DFT results

PBEsol gives the point defect Mg_Cu⁰ in MgCu₂Zn₁₀ (P1̄, no. 2) (26-atom supercell) a density of states N(E) averaged over approximately EF ± 0.4 eV of 0.307 states/eV per atom.
HSE06 gives the point defect Ga_Au⁰ (11-fold site) in Au₈Ga₂Sb (P1̄, no. 2) (33-site supercell, all Δμ = 0 relative to the elemental phases) (remark: doubtful: it includes the strain energy of another functional's geometry) a ΔEf of 0.0 eV.